First-principles data

Crystal  Case  Functional  Remark  Result
a-InGaZnO (In:Ga:Zn = 2:2:1)  In atom (bonded to 6 O; 2.63 Å from the defect) at interstitial H (charge -1; as a hydroxyl; nearest metals Zn at 2.5 Å, In at 2.6 Å, In at 2.6 Å, Zn at 2.9 Å and Ga at 3.0 Å)  r²SCAN  such values missed their lab check, which had only other elements; a learned potential made the glass; metals trap two of the electrons, and in HSE06 such forms are almost never as stable as charge +1; includes a lasting rearrangement of the glass  ¹¹⁵In quadrupolar coupling constant C_Q -170 MHz; quadrupolar asymmetry parameter ηQ 0.46
non-crystalline InGaZnO4  In atom (bonded to 5 O at 2.07 to 2.37 Å), non-defective cell, melt-quench realization 3  r²SCAN with semicore states  such values missed their lab check, which had only other elements; a learned potential made the glass  ¹¹⁵In quadrupolar coupling constant C_Q 159 MHz